First-principles data

PBEsol predicts that the CaAl2Si2-type BaMg2As2 (11-20) surface (6.7 Å slab) has an ionization potential of 3.90 eV.
TASK predicts that the (110) surface of Hg2As3Br in C2/c (12.1 Å film) has an ionization potential of 5.74 eV.
PBEsol gives the orthorhombic Bi2Se2Te (100) surface in Immm (8.5 Å slab) an ionization potential of 5.24 eV.
HSE06 gives the orthorhombic PbO (001) surface in P212121 (13.0 Å slab) an ionization potential of 5.18 eV.
rev-vdW-DF2 predicts that a sheet of As2O3 in C2 (4 layers) has an ionization potential of 5.99 eV.
LDA gives the tetragonal YCuOSe (100) surface in P4/nmm (9.6 Å slab) an ionization potential of 3.93 eV.
MS1 gives the monoclinic BeZnS2 (11-20) surface in Cm (3.6 Å slab) an ionization potential of 6.77 eV.
sX-LDA predicts that the orthorhombic Sr2CeO4 (100) surface in Pbam (6.1 Å slab) has an ionization potential of 5.72 eV.